Computed values

| formula | case | theory | remark | thermochemical threshold E$_{th}$(0 K) [eV] |
|---|---|---|---|---|
| gas-phase electron–CoHF$_2$ collision process yielding the CoHF⁺ fragment ion, a neutral F atom and 2 free electrons | - | r2SCAN-D4//ωB97X-D3(BJ) | not checked against measurements | 14.36 |
| gas-phase dissociative ionization e⁻ + Co(CO)(NO)(SMe2) → Co(NO)(SMe2) + CO⁺ + 2 e⁻ | - | r2SCAN-D4//ωB97X-D3(BJ) | not checked against measurements | 16.01 |
| the gas-phase dissociative ionization e⁻ + SnCl3(OSiMe3) → SnCl3⁺ + OSiMe3 + 2 e⁻ | - | PBE0-D3(BJ)//ωB97X-D3(BJ) | not checked against measurements | 12.39 |
| gas-phase dissociative ionization e⁻ + AsCl2(NEt2) → AsCl(NEt2)⁺ + Cl + 2 e⁻ | - | r2SCAN-D4//ωB97X-D3(BJ) | not checked against measurements | 9.90 |
| gas-phase ion-pair formation e⁻ + PhCN → C7H4N⁺ (SMILES N#Cc1[c]cccc1) + H⁻ + e⁻ | parent molecule: benzonitrile | ωB97M-V//ωB97X-D3(BJ) | not checked against measurements | 13.02 |
| the gas-phase ion-pair formation e⁻ + AlH(NMe2)2 → AlH(NMe2)⁺ + NMe2⁻ + e⁻ | - | CCSD(T)//ωB97X-D3(BJ) | not checked against measurements | 10.11 |
| formation of the GaI$_2$⁺/H⁻ ion pair in electron collisions with free GaHI$_2$ molecules | - | ωB97M-V//ωB97X-D3(BJ) | not checked against measurements | 9.69 |
| gas-phase dissociative ionization e⁻ + RuMe → Ru + CH3⁺ + 2 e⁻ | - | CCSD(T)//ωB97X-D3(BJ) | not checked against measurements; an atom's spin-orbit lowering may be too small | 12.04 |